Computed values

According to PBE+D3(BJ), ordered BiTe0.5Se0.5 (#156) (+1% uniaxial deformation along [11-20]) has a V/N of 31.2 A^3/atom.
At the r²SCAN level, Ti4CoAlN2 (P-6m2) (at 1.5 GPa) shows a volumetric change of -0.798 %.
According to GGA-PBEsol, η2-CuAl (+1.6% uniaxial deformation along [100]) has a longest Cu bond length in the first coordination shell of 2.743 Å and a ⟨ε⊥⟩ of -0.376 %.
At the MACE-MPA-0 (machine-learned potential) level, AlZn2Zr (#123) (constrained to the ZrZn2Ga lattice) shows an elastic constant C44 of 84.90 GPa, an isotropic Poisson ratio (VRH) of 0.233, a longitudinal acoustic velocity (polycrystalline average) of 5.969 km s⁻¹, a shear sound speed (polycrystalline) of 3.522 km s⁻¹ and a Debye temperature from elastic constants of 453.3 K.
At the GGA-PBEsol level, SiGe (Imm2) shows a shear sound speed (polycrystalline) of 3.802 km s⁻¹ and a Debye temperature from elastic constants of 451.8 K.
According to r²SCAN, Nb2YLaO8 (#3) ((100) in-plane biaxial strain of +1.5%) has a perpendicular strain ε⊥ along the (100) normal of -1.145 %.
At the HSE06@PBE level, a two-dimensional structure of bismuth(III) telluride shows a calculated minimum direct band gap of 1.662 eV.
At the revPBE level, a sheet of GeSnSe4 shows an ionization energy of 5.63 eV.
Experimentally, Se (P3121) has a bulk modulus of 9 GPa. At the r2SCAN+D4 level, elemental selenium (#152) (remark: doubtful: it relaxed to a cell whose proportions differ from the given one's by over 8%) shows a bulk elastic modulus of 18 GPa.
According to PET-OMat-S+D3(BJ) (machine-learned potential), HfSi5N8 (#82) has a wavenumber of the lowest-lying optical phonon at the Brillouin zone centre (negative if imaginary) of 68.38 cm⁻¹.
According to GGA-PBEsol, TiZrHf2O8 (#21) ((001) in-plane biaxial strain of +0.5%) has a longest Ti bond length in the first coordination shell of 2.035 Å and a perpendicular strain ε⊥ along the (001) normal of -0.611 %.
At the GGA-PBEsol level, In2GeSiO7 (#8) shows a wavenumber of the lowest-lying optical phonon at the Brillouin zone centre (negative if imaginary) of 103.9 cm⁻¹.
When CrSi2 (P6422) is measured, the band gap is 0.34 eV (300 K, bulk sample). According to DFT-LDA, C40 chromium disilicide has a calculated electronic band gap of 0.32 eV.
According to GGA-PBE, HfS2O6 (#205) has a mh* (harmonic average over directions) of 2.729 m_0.
According to GGA-PBE, HgNa2I4 (#82) has a calculated electronic band gap of 2.27 eV.
According to GGA-PBE, ScAgCs2Cl6 (#225) has a wavenumber of the lowest-lying optical phonon at the Brillouin zone centre (negative if imaginary) of 36.79 cm⁻¹, an average ε∞ of 3.356, a polarization-averaged long-wavelength refractive index of 1.832 and a ne − no of 0.000.
According to GGA-PBEsol, Co2IrRu (#12) has a mean density of states in a window of roughly ±0.2 eV centred on EF of 1.443 states/eV per atom, a ⟨vF⟩ of 3.307 10⁵ m/s, a spin polarisation of the electronic states near the Fermi level of -7.96 % and a largest local magnetic moment (spin contribution) of 1.254 Bohr magnetons.
According to r²SCAN, Na2H3CO4F (#11) ((010) in-plane biaxial strain of +1%) has a longest Na bond length in the first coordination shell of 2.501 Å and a perpendicular strain ε⊥ along the (010) normal of -0.479 %.
According to PET-MAD-S 1.6 (machine-learned potential), HfSiC2 (Cm) (-1% biaxial strain in the (001) plane) has an E_strained − E_unstrained of 3.314 meV/atom and an average in-plane normal stress (+ tensile, − compressive) of -4.546 GPa.
According to GGA-PBE, ordered Sn0.75Ge0.25O2 (#12) (uniaxial ε_[100] = -4.5%, ε⊥ = 0) has a calculated minimum direct band gap of 1.128 eV.
According to GGA-PBE, CrMoCN (R3m) has a crystal density of 7.483 g/cm³, a mean nearest-neighbour distance of 2.045 Å, a lattice parameter a of 3.031 Å, a length of lattice vector c of 14.56 Å and a ⟨dNN⟩ (Cr site, 6-fold coordination) of 2.112 Å.
At the GGA-PBE level, Ti2ScKO6 (#121) shows a CBM effective mass of 1.26 m_0.
At the GGA-PBE level, Ni3Pd3Rb4S8 (#5) shows an E_form of -0.75 eV atom⁻¹.
According to r²SCAN, Ti3CaBa2O9 (#164) has a crystal density of 5.414 g/cm³, a mean nearest-neighbour distance of 2.133 Å, a lattice parameter a of 5.590 Å, a length of lattice vector c of 6.826 Å and a ⟨dNN⟩ (Ca site, 12-fold coordination) of 2.770 Å.
At the SevenNet-0+D3(BJ) (machine-learned potential) level, GaCu2ScO4 (#12) shows an E_form of -1.88 eV atom⁻¹.
At the GGA-PBEsol level, a two-dimensional structure of Sn2Pb2I7Br (+2% equibiaxial in-plane strain) shows an E_strained − E_unstrained of 2.747 meV/atom and a mean in-plane 2D stress (positive = tensile) of 0.358 N/m.
According to GGA-PBE, NiIrGe2 (#31) ((001) in-plane biaxial strain of +1%) has a longest Ir bond length in the first coordination shell of 3.029 Å and a perpendicular strain ε⊥ along the (001) normal of -1.117 %.
According to GGA-PBEsol, PbSiC2 (#156) has an E_form of 0.84 eV atom⁻¹.
According to WC, a sheet of HfZrTe2Se2 (+1.6% biaxial strain in its plane) has a calculated electronic band gap of 0.00 eV.
At the MACE-MPA-0+D3(BJ) (machine-learned potential) level, In4Ga2P3Sb3 (Cm) shows an E_form of -0.13 eV atom⁻¹.
According to SevenNet-l3i5 (machine-learned potential), Al3GaAs4 (P-43m) (+3% biaxial strain in the (111) plane) has a V/N of 24.7 A^3/atom.
At the DFT-LDA level, a two-dimensional structure of PbPSe3 shows a calculated electronic band gap of 1.41 eV.